rearranged form of amorphous HfO2 with F, then modified (added HF: 0.8 per nm²), recoil ejection of H from the surface, kick along the outward normal to the H atom, which has 1 H-O bond to the surface and lies 2.64 Å below the highest atom, 1.19 nm² cell at 0 K, one trajectory after a recoil of 7.959 eV by r2SCAN molecular dynamics (remark: a learned potential made the glass) => potential energy gain after 16.8 fs 5.53 eV, potential energy gain after 23.24 fs 5.85 eV, potential energy gain after 29.98 fs 6.04 eV
dimerized Si(100) (2×1) with a single H chemisorbed on every dimer atom, one impact of a neutral 50 eV Ar atom, incident at 75° from the normal, on a line that passes 1.98 Å from H 1.4 Å above the top and 1.01 Å from H 1.4 Å above the top, slab at 0 K, depths below the host's highest atom, negative above it by r2SCAN molecular dynamics (remark: one trajectory, not a mean) => potential energy gain after 234 fs 11.74 eV, potential energy gain after 274.1 fs 11.52 eV